Crystal  Symmetry  Case  Functional  Remark  Result
Ca-Co-Ga compound Ca3Co4Ga2  C2/m, No. 12  -  HSE06  -  magnetic moment per atom 0.7 Bohr magnetons per atom
Ti-Mo-Fe compound Ti6MoFe  I4/mmm, No. 139  Ta_{Mo}, 1-in-4 replacement  HSE06  doubtful: it includes the strain energy of another functional's geometry  substitution energy E_sub 1.3 eV
zirconium nitride Zr3N2  Immm, No. 71  (010) surface plane, film thickness 9.0 Å  PBEsol  -  surface energy 1.8 J/m2
Ta5NbC3Se6  Cm, No. 8  -  PET-OMat-S (machine-learned potential)  doubtful: it includes the strain energy of another functional's geometry  formation energy -0.8 eV per atom